Calculated properties

thermal ALD of CuAl on Al/Cu-terminated η2-CuAl(001) (axes b < c < a) from Cu(P(CH3)3)(acac), then Al(CH3)3, doses: 10 Pa for 2 s then 100 Pa for 10 s, with 5 s purges, acac: acetylacetonate by a mean-field microkinetic model on r2SCAN+rVV10//rev-vdW-DF2 (worse than guessing on published processes) (remark: this model missed its lab check; growth from the precursor alone may be false; the model has no sink for the precursor's carbon, so any that stays limits growth; saturation is unsure, as dense layers rebuild the surface; the cycles deposit an excess of the co-reactant's metal, off the film's composition, with solid C favoured; the co-reactant alone keeps depositing its own metal; not yet steady) -> net Al atom uptake per ALD cycle at 400 °C 69 atoms/nm², net Cu atom uptake per ALD cycle at 400 °C 0.32 atoms/nm²
thermal ALD cycle for NiAl on the Al-terminated (100) face of NiAl (first half-cycle Ni(Me-amd)2, second half-cycle AlH(CH3)2), doses: 10 Pa for 2 s then 100 Pa for 10 s, with 5 s purges, Me-amd: N,N'-dimethylacetamidinate by a mean-field microkinetic model on r2SCAN+rVV10//rev-vdW-DF2 (worse than guessing on published processes) (remark: this model missed its lab check; growth from the precursor alone may be false; the precursor already loosens a ligand as it lands; the model has no sink for the precursor's carbon, so any that stays limits growth; saturation is unsure, as dense layers rebuild the surface; unlimited, CVD-like growth from an endless supply of gas, off the film's composition, with solid C favoured; the co-reactant alone keeps depositing its own metal) -> net Al atom uptake per ALD cycle at 100 °C 2.9 atoms/nm², net Ni atom uptake per ALD cycle at 100 °C 0.18 atoms/nm²
RuH2(PF3)4/Al(CH3CH(CH2)CH3)3 thermal ALD process for RuAl on Al/Ru-terminated RuAl(110), doses: 10 Pa for 2 s then 100 Pa for 10 s, with 5 s purges by a mean-field microkinetic model on optB88-vdW//rev-vdW-DF2 (worse than guessing on published processes) (remark: this model missed its lab check; growth from the precursor alone may be false; no growth of RuAl, with solid C favoured; that may be false, as this functional puts deposition too far uphill; the co-reactant alone keeps depositing its own metal; the precursor alone deposits more if its residues can form a compound; not yet steady) -> net Al atom uptake per ALD cycle at 400 °C 0.81 atoms/nm², net Ru atom uptake per ALD cycle at 400 °C 0.00 atoms/nm²
thermal ALD of CuAl2 on Al/Cu-terminated θ-CuAl2(101) from [Cu(iPr-amd)]2, then Al(CH3)3, then H2, doses: 10 Pa for 2 s then 100 Pa for 10 s then 100 Pa for 10 s, with 5 s purges, iPr-amd: N,N'-diisopropylacetamidinate by a mean-field microkinetic model on RPBE//rev-vdW-DF2 (worse than guessing on published processes) (remark: this model missed its lab check; growth from the precursor alone may be false; the precursor already loosens a ligand as it lands; the model has no sink for the precursor's carbon, so any that stays limits growth; saturation is unsure, as dense layers rebuild the surface; growth, off the film's composition, with solid AlN favoured; the co-reactant alone keeps depositing its own metal) -> net Al atom uptake per ALD cycle at 400 °C 25 atoms/nm², net Cu atom uptake per ALD cycle at 400 °C 7.2 atoms/nm²